Compound  Space group  Case  Theory  Remark  Result
an isolated pair of neutral S and Cd atoms  -  lowest electronic state found, classical scattering by the repulsive part of the potential, by centre-of-mass energy  scalar-relativistic LDA  not checked against measurements  diffusion cross section at 100 eV 3.81 Å²; diffusion cross section at 300 eV 2.36 Å²; diffusion cross section at 1000 eV 1.26 Å²; diffusion cross section at 3000 eV 0.612 Å²
amorphous indium gallium zinc oxide with an atomic ratio of In:Ga:Zn = 2:2:1  -  O atom (bonded to 1 In and 2 Ga at 1.88 to 2.18 Å), defect-free, quenched sample 2  HSE06 on r²SCAN geometries  such values missed their lab check; a learned potential made the glass  ¹⁷O quadrupole coupling constant (C_Q) -4.45 MHz
the reaction CH2* + O* → CH* + OH* on Cu(111)  -  -  optB88-vdW//rev-vdW-DF2  the same calculation in rev-vdW-DF2 missed its lab check  activation barrier from reactants adsorbed at infinite separation 1.04 eV
borophosphosilicate glass with three B and two P to 14 Si (modelled as Si28B6P4O75)  -  one He atom, at one cell's lowest site, centred 2.97 Å from the nearest atom of the undisturbed glass, closest contact He to O 2.97 Å  rev-vdW-DF2 on r²SCAN+rVV10 geometries  not checked against measurements; the glass is a bond-switching model  solution energy E_sol (gas-phase reference, negative = bound) -0.06 eV
reaction [Mg(H₂O)₆]²⁺ ⇌ [Mg(OH)(H₂O)₅]⁺ + H⁺ in aqueous solution  -  -  LC-ωPBE-D3(BJ)/SMD//B3LYP-D4 with no outer waters and a literature proton hydration energy  the same calculation in ωB97M-V/SMD missed its lab check; the method's mean absolute error on like measurements is 4.1 log units  acid ionization constant (pK_a) at 25 °C 13.1
WO₃  P2₁/c  As dopant on an O site (As_{O}), on the 4e site with 2 W neighbours at a mean 1.91 Å  DD-RSH-CAM  this charge state isn't settled  d_min(As–O), q = +5 1.80 Å; arsenic displacement from the lattice site in the +5 charge state 2.56 Å
gas-phase reaction Rh(EtCp)(chd) → Rh(cyclo[CH2CHCHCHCHCH]) + cyclo[C(CH2CH3)CHCH2CHCH]  -  chd: 1,3-cyclohexadiene  r²SCAN-D4//PBE0-D3(BJ)  not checked against measurements; a ground state's spin is unsure  molar enthalpy of reaction at 298 K 356.3 kJ/mol
β-Si3N4(0001) with 6.0 OH and 6.0 NH per nm²  -  reaction O-H* + HfCp2Cl2 → O-Hf(C5H5)Cl2* + CpH (HfCp2Cl2 = dichlorobis(cyclopentadienyl)hafnium), 1.50 nm² cell  r²SCAN+rVV10  the slab has a lower form  Bader charge of the reacting O atom at the transition state -1.48 e; Bader charge of the reacting H atom at the transition state 0.38 e; Bader charge of the reacting Hf atom at the transition state 2.35 e
gaseous [W(OEt)5]2  -  -  ωB97M-V//PBE0-D3(BJ)  a ground state's spin is unsure  multiplicity of the most stable spin state 3
a-In-Ga-O (cation ratio In:Ga = 3:1)  -  12 non-hydroxyl O atoms (those within 4 Å of the defect) at interstitial H (charge -1; as a hydroxyl; nearest metals In at 2.4 Å, In at 2.5 Å, In at 2.6 Å, Ga at 2.9 Å and In at 2.9 Å)  r²SCAN  not checked against measurements; a learned potential made the glass; it may ionize in a larger cell; metals trap two of the electrons, and in HSE06 such forms are almost never as stable as charge +1; without the cell's charged background, about 0.2 eV higher per unit of positive charge  average initial-state O 1s BE shift vs. the same atoms in the defect-free cell -0.07 eV
Ta at the Σ3 (111)[11̄0] STGB in bcc Mo  -  substituting for Mo, 2.91 solute atoms per nm²  r²SCAN  the solute's site lies off the boundary plane  shortest Ta–Mo interatomic distance 2.69 Å; Bader partial charge on the Ta solute 0.66 e; GB expansion along the plane normal, referenced to the clean GB 0.04 Å
amorphous SiO2 with 4.1 OH per nm²  -  reaction O-H* + Ru(PhEt)(Et-chd) → O-Ru(PhEt)(Et-chd·H)* (Ru(PhEt)(Et-chd) = (1-ethyl-1,4-cyclohexadiene)(ethylbenzene)ruthenium) at a full inhibitor layer of (dimethylamino)trimethylsilane (bound by SiMe3(NMe2) + H* → SiC3H9* + C2H7N; 2.8 per nm²), less one molecule per cell,, 1.45 nm² cell  ωB97M-V//r²SCAN+rVV10  not checked against measurements; one patch of a glass that a learned potential made; the slab has a lower form  energy change of reaction from isolated reactants to adsorbed products -0.30 eV